Simulation summary

LiSn3BiTe5 (R3m), (11-20) surface, 6.6 Å film / r2SCAN / surface energy: 0.37 J/m²
titanium vanadium nitride TiV2N (P4/nmm, #129), (100) surface plane, 9.0 Å film / r2SCAN / surface energy: 2.86 J/m²
Sr-Ag-In-Ga compound SrAg2InGa (Imm2, #44), (010) surface plane, 8.9 Å film / r2SCAN / surface energy: 0.79 J/m²
Mg-Hf compound Mg3Hf2 (R-3m, #166), (11-20) surface plane, 9.5 Å film / PBEsol / surface energy: 1.33 J/m²
Fe-Sn compound FeSn4 (P4/mcc, #124), (101) surface plane, 6.4 Å film / PBEsol / surface energy: 0.68 J/m²
FeNb2O6 (C2/m), (010) surface, 5.6 Å film / SevenNet-0 (machine-learned potential) / surface energy: 0.71 J/m²
rubidium lithium aluminum hydride Rb2LiAlH6 (Fm-3m, #225), (110) surface plane, 11.3 Å film / LDA (remark: doubtful: it includes the strain energy of another functional's geometry) / surface energy: 0.53 J/m²
SrMg3SnN4 (Cm), (010) surface, 6.9 Å film / optPBE-vdW (remark: doubtful: it includes the strain energy of another functional's geometry) / surface energy: 1.52 J/m²
strontium indium iodide SrIn2I4 (C2/m, #12), (100) surface plane, 12.2 Å film / HSE12 (remark: doubtful: it includes the strain energy of another functional's geometry) / surface energy: 0.03 J/m²
HgCd2 (I4/mmm), (001) surface, 4.3 Å film / CHGNet 0.3.0 (machine-learned potential) / surface energy: 0.19 J/m²
Ag-In compound Ag2In3 (P4/mbm, #127), (100) surface plane, 3.7 Å film / PBEsol / surface energy: 0.70 J/m²
(0001)-oriented rhombohedral nickel subselenide surface, 9.5 Å film / HSE06 (remark: doubtful: it includes the strain energy of another functional's geometry) / surface energy: 1.29 J/m²